Computed values

1. rhombohedral ordered Si0.5Ge0.5 (No. 146), As at the Ge position (next to 2 Ge and 2 Si), 1-in-16 replacement: PBEsol energy of substitution 0.15 eV
2. (010)-oriented monoclinic Cd4HgS4Se surface (No. 8), film 4.2 angstroms in thickness: HISS IP 6.71 eV